Calculated properties

r²SCAN+rVV10 run on niobium diboride (10-11) (P6/mmm) deposited on CuPN2(100) (I-42d) (remark: this method failed a lab check: work of separation) finished: interface separation energy = 2.33 J m-2